Calculated properties

According to harmonic transition-state theory on rev-vdW-DF2, the reaction Rh(EtCp)(chd)* + O* → Rh(cyclo[CH2CHCHCHCHCH])(EtCp)* + OH* on Rh(111) precovered with 7.6 O per nm² (1.57 nm² cell, chd: 1,3-cyclohexadiene) (remark: this method missed its lab check on clean surfaces' barriers; the layer rearranges into a lower form than its reference; includes a transfer of charge that depends on the cell, and is probably overstated; the layer has a lower arrangement that the search missed; the search may have missed a lower arrangement of the layer; may be too fast, as any rise to the separated fragments isn't counted) has a log10 of the forward rate constant in s⁻¹ (200 °C, per site at unit coverages) of 7.3, a log10 of the forward rate constant in s⁻¹ (300 °C, per site at unit coverages) of 8.3 and a log10 of the forward rate constant in s⁻¹ (400 °C, per site at unit coverages) of 8.9.
At the r2SCAN+rVV10 level, the band of the skeletal bend at C bonded to three C and Ru (2 modes per cell) at the reacting site before the step O-Ru(EtCp)* + N2H4 → O-Ru(NHNH2)* + EtCpH (earlier: Ru(EtCp)(dmpd) binds at O-H and loses dmpd as Hdmpd; dmpd = 2,4-dimethylpentadienyl) on OH-terminated α-cristobalite SiO2(101) with 4.9 single Si-OH groups per nm² (cell area 1.6 nm²) (remark: not checked against measurements) shows an infrared intensity (per cell, field normal to the surface) of 2.1 km/mol.
At the r2SCAN on r2SCAN+rVV10 geometries level, the adsorbed product of the step TiCl4 → TiCl3* + Cl* on bare β-Ga2O3(010) (coverage 0.73 per nm²) (remark: the surface is metastable, as it has a lower form; the product may have lower forms) shows a shift of the vacuum level by the adsorbate (relative to the adsorbate-free surface) of 0.03 eV.
According to DFT (PBEsol), perovskite SrZrO3 with 1 N for O and 1 F for O in 8 formula units (lowest arrangement found, stress-free, space group P1, pseudocubic axes a ≤ b ≤ c) (remark: the same calculation in PBEsol on the r2SCAN+rVV10 structure missed its lab check) has an optical permittivity along a of 4.64, an optical permittivity along b of 4.68 and an optical permittivity along c of 4.71.
According to r2SCAN+rVV10, the reaction Si-O + CH3OH → Si-OCH3 + H-O of one molecule with one Si-O bond in a-HfSiO4 (at one Si–O bond, 1.62 Å long, picked to give a low transition state, the attacked Si bound to 4 O and the leaving O bound to 1 Si and 2 Hf at 93° and 171° to the bond, once reacted) (remark: a learned potential made the glass; other bonds change too; the attacked bond doesn't fully break) has a Bader charge of the attacked Si of 3.24 e, a Bader charge of the leaving O of -1.46 e, a Bader charge of the molecule's O of -1.28 e and a Bader charge of the transferred H of 0.67 e.
According to r2SCAN meta-GGA, an O atom (bonded to 2 Ga and 1 Zn; 3.68 Å from the defect) at an O vacancy holding two H (charge +2; as one H on metal and a hydroxyl; the missing O was bonded to 1 In, 1 Ga and 1 Zn; nearest metals Zn at 1.9 Å, Ga at 2.1 Å, In at 2.9 Å, Ga at 3.3 Å and Ga at 3.3 Å) in amorphous mixed oxide of indium, gallium and zinc in the atomic proportions 1:2:1 (remark: such values missed their lab check; a learned potential made the glass) has a quadrupole coupling C_Q of ¹⁷O of 5.55 MHz and a field-gradient asymmetry η of 0.77.
At the RPBE level, one adsorbed magnesium atom at a step with a triangular microfacet (B type) on the (0001) surface of titanium (remark: the same calculation in r2SCAN+rVV10 missed its lab check on metal adatoms) shows an adsorption energy at the step's foot, from the free atom (negative if bound) of -1.773 eV.
At the r2SCAN+rVV10 level, the reaction O-H* + AlEt3 → O-AlEt2* + C2H6 (first ligand exchange) on a-InGaZnO4 (6.9 OH/nm²) (1.16 nm² supercell) (remark: one patch of a glass that a learned potential made) shows a length of the new Al-O bond in the product of 1.82 Å.
According to HSE06 hybrid DFT, H-decorated P_Si near the (001) Si–HfO2 interface (3.1 Å beneath the top (001) surface of Si in contact with HfO2, interface 1) (remark: one site in one model; its depth differs with its charge; this method missed its lab check) has an isotropic Si-29 hyperfine coupling of the atom with the most spin (charge state +1) of -431.0 MHz.
At the HSE06 hybrid DFT level, Cl_i defect in amorphous In-Ga-Zn oxide, cation ratio In:Ga:Zn = 2:1:1 (EF − E_CBM = 0, Δμ = 0 with respect to ½Cl2) (remark: a learned potential made the glass; not checked against measurements) shows a standard deviation over sites of the formation energy (charge -1) of 0.53 eV.
According to PBE0-D3(BJ)/SMD//B3LYP-D4 with no outer waters, the aqueous conversion of [ReO3(C2HO4)(H2O)2] (distorted octahedral, singlet, ligand bound by 1 carboxyl O, protonated at carboxyl O) to [ReO2(C2O4)(OH)(H2O)] (octahedral, singlet, ligand bound by 2 carboxyl O) (balanced by liquid water; ligand, in any protonation state: oxalate) (remark: not checked against measurements) has a standard Gibbs energy change at 25 °C of 8.0 kJ/mol.
According to r2SCAN meta-GGA, In at the Σ11 (113)[1-10] symmetric tilt grain boundary in bcc Mo (Mo substitutional site, 1.3 Å off the boundary plane, 1 solute/0.99 nm²) (remark: this method missed its lab check) has a segregation energy from a substitutional site in bulk Mo (negative if bound) of -0.40 eV.
At the r2SCAN+rVV10 level, one P atom on free-standing monolayer h-BN with a tetravacancy centred on a missing N (the N and its three neighbours) whose 6 edge atoms are O (at its landing site) (remark: within the noise) shows a harmonic wavenumber of the guest with the sheet held still (highest mode) of 44 cm-1, a harmonic wavenumber of the guest with the sheet held still (2nd highest mode) of 36 cm-1 and a harmonic wavenumber of the guest with the sheet held still (3rd highest mode) of 20 cm-1.
At the r2SCAN+rVV10 level, the etch step (*N)(*O)2Si(NH2) + HF(g) → (*N)(*O)SiF(NH2) + *OH (HF breaking the Si-O back bond, with a neighbouring group of the surface as the proton's relay) on amorphous Si2N2O surface with 1.7 NH2/nm², 3.4 OH/nm² and 3.4 NH/nm² (cleavage of the 1.63 Å bond of the Si initially coordinated by O at 1.63 and 1.64 Å and N at 1.71 and 1.72 Å, cell area 1.18 nm²) (remark: not checked against measurements; one patch of a glass that a learned potential made; one site of one small amorphous model; the surface is metastable, as it has a lower form) shows an adsorption energy before reaction (negative if bound) of -0.99 eV and a reaction energy (from the separated reactants to the product, at the best site found) of -0.65 eV.
According to HSE06 on r2SCAN+rVV10 geometries, the nonpolar orthorhombic Pbcn polymorph of HfO2 at cation fractions of 3.12% Sc and 3.12% P (stress-free, Hf30ScPO64 SQS supercell, one configuration) (remark: not checked against measurements) has a calculated band gap (counting any defect levels) of 6.23 eV.
At the r2SCAN+rVV10 level, the reaction O-Ti(OiPr)3* + H2O → O-Ti(OH)(OiPr)2* + iPrOH (co-reactant's ligand exchange; following O-H* + Ti(OiPr)4 → O-Ti(OiPr)3* + iPrOH; the grafted Ti is bonded to two O of the surface) on hydroxylated monoclinic HfO2(-111) with 2.3 terminal and 2.3 bridging OH/nm² (1.31 nm² surface cell) (remark: not checked against measurements) shows an adsorption energy before reaction (negative if bound) of -1.30 eV, a reaction energy (from the separated reactants to the separated products) of 0.27 eV, a reaction energy (from the separated reactants to the adsorbed products, before desorption) of 0.16 eV and a desorption energy of the gaseous product of 0.11 eV.